First-principles data

| Crystal | Symmetry | System | Theory | Computed band gap [eV] |
|---|---|---|---|---|
| ordered Mg₂.₅Zn₀.₅Ag₂ (1 1 0) | #123 | film 9.4 angstroms in thickness | r2SCAN | 0.00 |